First-principles data

r²SCAN run on Ba6Pb2Bi (I4mm) finished: net magnetic moment = 0.11 μB per atom
r²SCAN run on Pd5GaAs (P4/mmm) finished: net magnetic moment = 0.00 μB per atom
PBEsol run on LiRuP (P4/nmm) finished: resistivity at 300 K = 21.8 μΩ cm
PBEsol run on SrBe3P3 (Pm-3n) finished: density = 3.06 g/cm³, states at Fermi level = 0.14 per eV per atom
PBEsol, Reuss's bound at 300 K run on DyMg4CuAg4 (P4mm) finished: Reuss bulk modulus at 300 K by PBEsol = 65.5 GPa
r2SCAN, initial state alone run on Sn3P4 (P21/c), element: Sn finished: mean initial-state estimate of the Sn 3d5/2 binding energy = 484.93 eV, range of the initial-state estimates of Sn 3d5/2 over the sites = 0.30 eV
r2SCAN+U run on Li4WO5 (I4) finished: volume = 8.8 Å³ per atom
r²SCAN run on LaAcRu4 (F-43m) finished: volume = 19.7 Å³ per atom